DFT results

With LDA, we obtain for Na₃HI₂ (P4/mmm, No. 123) (remark: doubtful) a mean electron effective mass of 0.62 electron masses. Calculations on KLiS (P6₃/mmc, No. 194) with PBE yield a formation energy of -1.18 eV per atom. With SevenNet-0 (machine-learned potential), we obtain for Hf2ZrTiS8 (I-42m) (remark: without LO-TO splitting) a highest zone-center phonon frequency of 348 cm⁻¹. With MACE-MPA-0 (machine-learned potential), we obtain for ordered AlP₀.₈₇₅Sb₀.₁₂₅ (R3m, No. 160) a lowest optical phonon at the zone centre (negative if imaginary) of 41.15 cm⁻¹. Calculations on ordered AlP₀.₂₅As₀.₇₅ (Amm2, No. 38) with PBEsol (remark: doubtful) yield a mean electronic relative permittivity of 9.237. Calculations on a 2D sheet of BiSbTe₃ (-1.5% biaxial strain in its plane) with PBE+D3 yield a mean electron effective mass of 0.10 electron masses. Calculations on Ag₂AlGaSe₄ (I-4, No. 82) with MS2 yield a volume of 24.6 Å³ per atom. With r2SCAN, we obtain for Ta₂Si₂CGe₃ (Cmm2, No. 35) (remark: doubtful: the cell's symmetry or starting geometry may have kept it from a lower structure) a density of states within about 0.4 eV of the Fermi level of 0.426 states/eV per atom.